CH3 adsorbed on bare monoclinic ZrO2(-111) (coverage 0.75 per nm², intact) was studied in r2SCAN+rVV10, where its shortest bond from adsorbate C to surface Zr equals 2.79 Å and its largest change in d(C–H) from the free to the adsorbed molecule equals 0.006 Å.